Computed values

Ba2LaRuO6 (R-3), In_Ru center, on 1 of 4 sublattice sites
functional: vdW-DF2
remark: not the ground state; doubtful: the moment doesn't fit the electron count, so bands are partly filled on this k-mesh
net spin magnetisation per cell: 8.347 Bohr magnetons
maximum spin magnetic moment on a single atom: 1.596 Bohr magnetons

ScZrSnC (P-6m2), N_C center, on 1 of 8 sublattice sites
functional: PET-OMAD-S (machine-learned potential)
substitutional energy: -2.46 eV